Simulation summary

Au(111) (clean surface), ordered monolayer of the phosphonic acid C10H6F17O3P (R-PO(OH)2 → RPO3* + H2, R = 1H,1H,2H,2H-perfluorodecyl), Γ = 3.43 molecules nm⁻², 1/cell / optB88-vdW on rev-vdW-DF2 geometries (remark: not checked against measurements; without the herringbone reconstruction) / reaction energy per molecule (from the uncoated surface and the gas, negative if favourable) -0.03 eV
Cu(110) (clean surface), ordered monolayer of the thiol C18H38S (R-SH → RS* + ½ H2, R = octadecyl), Γ = 5.58 molecules nm⁻², 1/cell / r2SCAN+rVV10 on rev-vdW-DF2 geometries (remark: not checked against measurements; without the metal adatoms that real thiolates bind; a thicker slab binds a little more weakly) / reaction energy per molecule (from the uncoated surface and the gas, negative if favourable) -3.10 eV
Rh(111) (clean surface), ordered monolayer of the alkyne C20H38 (R-C≡CH → RCC* + ½ H2, R = octadecyl), Γ = 5.36 molecules nm⁻², 1/cell / rev-vdW-DF2 (remark: not checked against measurements) / reaction energy per molecule (from the uncoated surface and the gas, negative if favourable) -3.39 eV / reaction energy per area (from the uncoated surface and the gas, negative if favourable) -18.2 eV/nm² / work function of the uncoated surface 5.46 eV
adsorbate-free monoclinic ZrO2(001) surface, ordered monolayer of the thiol C18H38S (R-SH → RS* + H*, R = octadecyl, H* on a surface anion), Γ = 2.48 molecules nm⁻², 2/cell / rev-vdW-DF2 (remark: not checked against measurements; the surface may rebuild to a lower form; includes a rearrangement of the surface) / reaction energy per molecule (from the uncoated surface and the gas, negative if favourable) -2.86 eV / reaction energy per area (from the uncoated surface and the gas, negative if favourable) -7.1 eV/nm²